inverse perovskite Ti3InN, Y-for-In substitution (Y_In), on 1 of 8 sublattice sites by r2SCAN meta-GGA => a-axis length 4.200 Å, ⟨dNN⟩ (dopant site, 12-fold coordination) 3.015 Å, relative change in volume per atom 1.362 %
AgMnSnSe4 (space group Imma), Pb substituting for Ag, 1 in 4 by PBEsol+DMFT => largest screened d-shell local moment in the paramagnetic phase 3.609 Bohr magnetons, largest unscreened (instantaneous) d-shell local moment 3.784 Bohr magnetons